First-principles data

[r2SCAN+rVV10//rev-vdW-DF2] HCOOH* dissociation into HCO* and OH* on Mo(321) with 9.0 preadsorbed CO per nm², slab area 1.11 × 10⁻¹⁴ cm² per cell (remark: the same calculation in rev-vdW-DF2 missed its lab check on clean surfaces' barriers; the layer rearranges into a higher form than its reference, and a lower one may exist; the layer has a lower arrangement that the search missed; the barrier may be too high, as the path starts above the reactants' lowest state; the search may have missed a lower arrangement of the layer): reverse activation barrier from the separately adsorbed products = 1.67 eV
[r²SCAN] amorphous oxide with a metal composition of In:Ga:Zn = 1:3:6, O atom (bonded to 2 Ga and 1 Zn; 3.93 Å from the defect) at an O vacancy (charge +2; the missing O was bonded to 1 Ga and 2 Zn; nearest metals Zn at 2.3 Å, Zn at 2.4 Å, Ga at 2.5 Å, Zn at 2.9 Å and Ga at 3.0 Å) (remark: such values missed their lab check; a learned potential made the glass): quadrupole coupling C_Q of ¹⁷O = 4.62 MHz, field-gradient asymmetry η = 0.74
[r2SCAN on r2SCAN+rVV10 geometries] clean Pt(111), O atom (in OH; bonded to H, and to 2 Pt of the surface) of the adsorbed product of the step H2O → OH* + H* (H2O dissociates at a bond to H), areal coverage of 0.94 per square nanometer (remark: the program warned about the relaxation's electronic state; the product may have lower forms): Bader charge of O (ground state) = -0.98 e, Bader charge of O (with the core hole, counting its charge) = -0.77 e, adsorbate's gain of Bader electrons with the core hole (which overstates the charge transfer) = 0.61
[HSE06] cubic yttrium(III) oxide [Ia-3], Sb dopant on an Y site, charge -3, spin 1/2, on the Y site with 6 O at a mean 2.28 Å, about C2 symmetry, nucleus: O with 3 Y at 2.12 to 2.19 Å, 3.32 Å from the atom with the most spin, mean of 2 alike (remark: this charge is never the stable one): isotropic ¹⁷O hyperfine coupling a = -3.65 MHz, axial ¹⁷O hyperfine coupling b (A∥ = a + 2b) = -0.85 MHz, net spin on the atom (in its Voronoi cell) = 0.009 electrons, net p spin on the atom (in its PAW sphere) = 0.003 electrons
[RPBE//r2SCAN+rVV10] fluorinated α-phase Al2O3(0001) with 10.2 F per square nanometre, reaction Al* + F* + CF3COOH(g) → Al(CF3COO)* + HF(g) at a top Al atom (originally bonded to 3 F and 3 O), on a reconstructed surface, cell area 1.37 nm² (remark: not checked against measurements; the surface has many rebuilt forms, and lower ones may exist): reaction energy of the ligand's uptake = -0.52 eV
[r2SCAN+rVV10] monolayer H-MoTe2 on a polar monolayer of α-In2Se3-type Ga2Te3, 2×2 on √3×√3 cells, rotated by 30°, the polar layer strained to fit, the polar layer's dipole away from H-MoTe2, which lies on its sixfold side (remark: not checked against measurements): interlayer binding energy = 15.96 meV/Å², interlayer spacing between the facing atomic planes = 3.790 Å, electrostatic potential step (vacuum above minus below) = -0.788 V, electron transfer from the polar layer to H-MoTe2 = -2.42 ×10¹² cm⁻²
[HSE06-D3(BJ)//r2SCAN+rVV10] (111) surface of germanium with one H atop every top-layer Ge atom, etch step (*Ge)GeBr3 + Br2(g) → *GeBr + GeBr4(g) (Br2 breaking the last Ge-Ge back bond; once the site has reacted with 2 HBr), periodic surface cell, 1.25 nm² in area (remark: not checked against measurements): adsorption energy before reaction (negative if bound) = -0.52 eV, reaction energy (from the separated reactants to the separated products) = -1.58 eV
[r2SCAN on HSE06 geometries] tetragonal strontium titanium oxide [I4/mcm], W dopant on a Ti site, charge +1, spin 1/2, about C1 symmetry, nucleus: Ti with 6 O at 1.88 to 2.03 Å, 3.95 Å from the atom with the most spin (remark: not checked against measurements; some of the distortion may be the host's own): quadrupole coupling eQVzz/h of ⁴⁷Ti = -3.45 MHz
[r2SCAN on HSE06 geometries] hafnium zirconate [Pc], complex of a Sc dopant on a Hf site and an Y dopant on a Hf site, polar orthorhombic phase, Hf and Zr in alternate (001) planes, charge -1, spin 1/2, about C1 symmetry, nucleus: O with 1 Sc at 2.05 Å, 1 Zr at 2.14 Å, 1 O at 2.33 Å and 1 Y at 2.43 Å, with the most spin (remark: this charge is never the stable one; in a test radical the isotropic part was over 25% off the all-electron value): isotropic ¹⁷O hyperfine coupling a = -73.6 MHz, axial ¹⁷O hyperfine coupling b (A∥ = a + 2b) = -78.7 MHz
[ωB97X-D3(BJ)] gaseous As(iPr)3, name: triisopropylarsine: zero-point energy = 7.748 eV
[r2SCAN with HSE06 band edges] Al3InP4 [P-43m], Ti at an interstitial site, ordered alloy (remark: a lower state may be missing; such peaks were too low in GaN): emission peak if radiative (electron capture at charge +2) = 1.37 eV
[PBEsol] clean Ir(111), band of the twist of CH2 bonded to C and Ir (mixed with the wag of CH2 bonded to C and Ir; wag of CH2 bonded to two C; one mode per cell) at the reacting site after the step Ru(EtCp)2 → C14H17Ru* + H* (Ru(EtCp)2 dissociates at a C-H bond of an ethyl's CH3), computational cell 1.0 nm² in area (remark: such values missed their lab check in r2SCAN+rVV10; the product may have lower forms): harmonic wavenumber = 1081 cm-1
[HSE06] film of HfO2 on SiO2-covered Si(001), Hf atom (bonded to 8 O at 2.08 to 2.46 Å; 2.1 Å into the amorphous HfO2 from the SiO2/HfO2 interface nearest the channel's upper face) in a stack (remark: one small model of the interface): intrinsic-atomic-orbital (IAO) charge of Hf (ground state) = 1.54 e
[ωB97X-D3(BJ)] the gas-phase ligand exchange SnCl2 + GeH4 → SnHCl + GeH3Cl: reaction entropy at 298 K and 1 bar = 15.4 J/(mol K), zero-point contribution to the reaction enthalpy = -2.1 kJ/mol
[harmonic transition-state theory on rev-vdW-DF2] the reaction Ru(cymene)(chd)* → Ru(cymene)* + chd* on Ru(0001) precovered with 10.1 H per nm², 1.59 nm² cell, chd: 1,3-cyclohexadiene, cymene: p-cymene (remark: this method missed its lab check on clean surfaces' barriers; the layer rearranges into a higher form than its reference, and a lower one may exist; the search may have missed a lower arrangement of the layer; the path may rise further; any barrier to entering the layer is left out; only an estimate, as no saddle converged; may be too fast, as any rise to the separated fragments isn't counted): log10 of the reaction probability per collision from the gas (300 °C, if the layer doesn't block it) = -2.3
[ωB97M-V//ωB97X-D3(BJ)] gas-phase PtF6 + BCl3 ligand-exchange product complex before dissociation into PtClF5 and BCl2F, triplet state (remark: not checked against measurements; strong spin-orbit coupling is left out): enthalpy at 298 K relative to the separated reactants = -248.2 kJ/mol
[r2SCAN molecular dynamics] hydroxylated monoclinic HfO2(001), with 7.6 bridging OH per nm², then modified (OH replaced by Cl: 5.7 per nm²), recoil ejection of HfCl from the surface, kick along the outward normal to the group HfCl as a whole with ligands that it shared with its neighbours, which has 4 Hf-O, 1 Hf-Cl and 1 Cl-Hf bonds to the surface and whose Hf lies 2.52 Å below the highest atom, 1.06 nm² cell at 0 K, one trajectory after a recoil of 13.77 eV, the departing fragment being the kicked atoms with any ligands that hung on them, less any that have broken away (remark: may be off, as the trajectory didn't conserve energy well): force pulling the departing fragment back (at 247.3 fs) = 2.01 eV/Å, force pulling the departing fragment back (at 414.84 fs) = -0.84 eV/Å, force pulling the departing fragment back (at 575.34 fs) = -0.06 eV/Å
[r²SCAN] amorphous In-Ga-O with In:Ga = 3:1, O atom (bonded to 2 In and 1 Ga; 3.75 Å from the defect) at interstitial H (charge -1; as H on metal; nearest metals Ga at 1.6 Å, Ga at 2.9 Å, In at 2.9 Å, In at 3.0 Å and Ga at 3.2 Å) (remark: such values missed their lab check; a learned potential made the glass; usually not the lowest form at this charge): quadrupole coupling C_Q of ¹⁷O = 5.64 MHz, field-gradient asymmetry η = 0.53
[rev-vdW-DF2] atomic F adsorbed on Al-terminated D023-ZrAl3(110) (remark: this method missed its lab check on binding energies): harmonic free energy of adsorption at 10 Pa (200 °C) = -4.76 eV, harmonic free energy of adsorption at 10 Pa (300 °C) = -4.55 eV, harmonic free energy of adsorption at 10 Pa (400 °C) = -4.34 eV
[LAK on r2SCAN geometries] amorphous Ga-Zn-O with Ga:Zn = 2:1, Ga atom (bonded to 5 O; to 4 O without the defect; 2.59 Å from the defect) at interstitial H (charge +1; as a hydroxyl; nearest metals Ga at 2.4 Å, Zn at 2.5 Å, Ga at 2.6 Å, Ga at 3.0 Å and Ga at 3.1 Å) (remark: such values missed their lab check; a learned potential made the glass): quadrupole coupling C_Q of ⁷¹Ga = -18.8 MHz
[HSE06] m-zirconium oxide, Tc dopant on a Zr site, charge -3, spin 1, about C1 symmetry, nucleus: Zr with 7 O at 2.13 to 2.30 Å and 1 Tc at 2.71 Å, 2.71 Å from the atom with the most spin (remark: hardly checked against measurements for such a metal; this charge is never the stable one; the ground state is unsure; the isotropic part is numerically unsure by about 3 MHz; the isotropic part lacks core polarization): principal ⁹¹Zr hyperfine value (smallest in size) = 1.27 MHz, principal ⁹¹Zr hyperfine value (middle in size) = -3.42 MHz, principal ⁹¹Zr hyperfine value (largest in size) = -4.41 MHz
[HSE06] 4H-carborundum [P63mc], complex of an O dopant on a C site and a Sc dopant on a Si site, minimum-energy configuration at every charge state (remark: not checked against measurements): change in formation energy at a hydrostatic volume change of -1.5% (charge +1, Fermi level at the valence band top) = 136 meV, change in formation energy at a hydrostatic volume change of +1.5% (charge +1, Fermi level at the valence band top) = -134 meV, change in formation energy at -2% biaxial strain in the (001) plane (charge +1, Fermi level at the valence band top) = 524 meV, change in formation energy at +2% biaxial strain in the (001) plane (charge +1, Fermi level at the valence band top) = -384 meV, change in formation energy at -1% strain under uniaxial stress along [100] in the most favourable orientation (charge +1, Fermi level at the valence band top) = 113 meV, change in formation energy at +1% strain under uniaxial stress along [100] in the most favourable orientation (charge +1, Fermi level at the valence band top) = -78 meV
[r²SCAN] gallium and phosphorus co-doped tetragonal-phase Hf0.5Zr0.5O2 (P42/nmc), at 9.38% and 9.38% of cation sites, respectively, unstressed, disorder represented by a single Hf13Zr13Ga3P3O64 quasirandom cell (remark: the same calculation in r2SCAN+rVV10 missed its lab check; the tetragonal cell is distorted, and is tetragonal only on average): mean static permittivity (at fixed strain) = 28.6, lowest principal static permittivity (at fixed strain) = 23.2, middle principal static permittivity (at fixed strain) = 25.8, highest principal static permittivity (at fixed strain) = 36.9
[r2SCAN on HSE06 geometries] beta-gallia [C2/m], Mo dopant on a Ga site, charge 0, spin 3/2, on the Ga site with 6 O at a mean 2.00 Å, about Cs symmetry, nucleus: Mo with 6 O at 2.06 to 2.13 Å, part of the defect and with the most spin: net spin on the atom (in its Voronoi cell) = 2.417 electrons
[PBEsol] amorphous InGaZnO4 slab bearing 6.9 OH per square nanometer of surface, band of the antisymmetric Mo-O stretch of O bonded to Ga and Mo (mixed with the Ga-O stretch of O bonded to Ga and Mo; one mode per cell) at the reacting site after the step O-H* + O-MoO2Cl* → (O)2MoO2* + HCl (earlier: MoO2Cl2 binds at O-H and loses Cl as HCl), computational cell 1.2 nm² in area (remark: not checked against measurements; one small patch, and a learned potential made the glass; the product may have lower forms; rough, from few k-points): infrared intensity (per cell, summed over both in-plane directions) = 630 km/mol
[B3LYP-D4/C-PCM with no outer waters] aqueous [Sr(H3SiO4)(OH)(H2O)6], distorted dodecahedral, singlet, ligand bound by 1 OH, protonated at O ×2 and coordinated O; ligand, in any protonation state: silicate: highest harmonic wavenumber = 3850 cm-1
[HSE06-D3(BJ)//r2SCAN+rVV10 with a CCSD(T) cluster correction] Si(111), with one F on each top Si atom, etch step (*Si)3SiF + Br(g) → (*Si)2SiBrF + *Si• (Br• breaking the Si-Si back bond), 1.15 nm² cell (remark: not checked against measurements; its electronic state is in doubt; without the halogen atom's spin-orbit coupling): reaction energy (from the separated reactants to the product) = -0.80 eV
[HSE06] aluminium nitride, complex of a Si dopant on an Al site and a Ti dopant on an Al site, charge -1, spin 3/2, about C1 symmetry, nucleus: Ti with 4 N at 2.07 to 2.24 Å, part of the defect and with the most spin (remark: transition-metal guests' couplings missed their lab check; the orbital term is left out, and may be large): axial ⁴⁷Ti hyperfine coupling b (A∥ = a + 2b) = -1.82 MHz
[r²SCAN] rhombohedral LaAlO3 [R-3c], N on O's site next to N on O's site, in its lowest form at each charge (remark: rough, as the host's stress is far from linear; depends on the cell's size; not checked against measurements): pressure coefficient of the transition level's height above the valence band (+4/+3) = -29 meV/GPa, pressure coefficient of the transition level's depth below the conduction band (+4/+3) = 23 meV/GPa
[r²SCAN] P on Si's site with added H near the interface of Si4O5N2 on Si(001), 1.0 Å into the Si from interface 1 (remark: one site in one model; not checked against measurements): binding energy (positive if bound) relative to a free H atom (charge +1 before and after) = 1.83 eV, binding energy (positive if bound) relative to a free H atom (charge 0 before and after) = 3.01 eV, binding energy (positive if bound) relative to a free H atom (Fermi level at the VBM of Si) = 2.17 eV, binding energy (positive if bound) relative to a free H atom (Fermi level at mid-gap of Si) = 2.55 eV, binding energy (positive if bound) relative to a free H atom (Fermi level at the CBM of Si) = 2.92 eV
[RPBE//rev-vdW-DF2] reaction Rh(CH2CHCHCH2)(Cp)* → Rh(CH2CHCHCH)(Cp)* + H* on Rh(111) (remark: an adsorbate's ring lies on the surface, and has nearly left its metal; DFT didn't follow the whole path): activation barrier from the adsorbed reactant = 0.95 eV
[DD-PBE0 + transition-state theory with r2SCAN prefactors] missing oxygen atom in amorphous In-Ga oxide with an In-to-Ga atomic ratio of 1:1, site-averaged value (remark: a learned potential made the glass; not checked against measurements): log10 of the lowest-barrier hop's rate per second (charge +2, the vacancy moves, at 100 °C) = 3.3